First-principles data

Crystal & Case & Functional & Remark & Segregation energy from a substitutional site in bulk Ru (negative if bound) (most stable site) [eV] \\
\hline
Cr impurity at the (11-23) symmetric tilt boundary with [1-100] tilt axis in hexagonal close-packed Ru & one solute atom per 0.83 nm² & GGA-PBEsol & the same calculation in r2SCAN missed its lab check & 0.04 \\